DFT results

[HSE06 on r2SCAN geometries] amorphous InGaZnO4 with a low mass density of 4.75 g cm⁻³, Zn atom (bonded to 4 O; 3.53 Å from the defect) at an O vacancy holding two H (charge +2; as one H on metal and a hydroxyl; the missing O was bonded to 1 In, 1 Ga and 1 Zn; nearest metals Ga at 1.8 Å, In at 2.1 Å, Zn at 2.6 Å, Ga at 3.1 Å and Zn at 3.8 Å) (remark: such values missed their lab check; a learned potential made the glass): ⁶⁷Zn C_Q = 28.0 MHz